First-principles data

- TiMoC2 (titanium molybdenum carbide) in I41/amd, (100) facet: DFT (PBEsol) surface energy per unit area 1.58 J m-2
- Sc4GaGe3O4(01-13) in P3m1: DFT (r2SCAN) surface energy per unit area 0.80 J m-2
- GaGe2Si2As(014) in P212121: DFT (r2SCAN) surface energy per unit area 1.01 J m-2
- NaLa2BiTeSe in P-3m1, (01-13) surface: r2SCAN+rVV10 surface energy per unit area 0.59 J m-2
- CdGe4Si4S(01-15) in R3m: DFT (r2SCAN) (remark: may be polar) surface energy per unit area 1.16 J m-2
- B2PN(102) in I-42d: DFT (r2SCAN) surface energy per unit area 1.39 J m-2
- WMoTe2S2(100) in Pmc21: r2SCAN+rVV10 surface energy per unit area 1.08 J m-2
- intermetallic Fe3Cu(111) in Fm-3m: DFT (r2SCAN) surface energy per unit area 2.36 J m-2
- BeZrN2 in P3m1, (01-11) surface: DFT (r2SCAN) (remark: may be polar) surface energy per unit area 1.17 J m-2
- Pd2TiO6 (palladium titanium oxide) in P42/mnm, (210) facet: DFT (r2SCAN) (remark: may be polar) surface energy per unit area 1.48 J m-2
- Sb4AsTe4(0001) in P-3m1: r2SCAN+rVV10 surface energy per unit area 0.25 J m-2
- NF3 in P-3, (11-20) surface: r2SCAN+rVV10 (remark: perhaps lowered by a distortion) surface energy per unit area 0.08 J m-2
- intermetallic V3W(210) in Fm-3m: DFT (r2SCAN) surface energy per unit area 2.98 J m-2
- monoclinic cobalt diarsenide(010), no spin: DFT (r2SCAN) surface energy per unit area 1.36 J m-2
- Nb12SnGe3 (niobium tin germanide) in R-3c, (40-41) facet: DFT (r2SCAN) surface energy per unit area 2.08 J m-2
- ErLuH2O2(201) in P-4m2: DFT (r2SCAN) surface energy per unit area 1.12 J m-2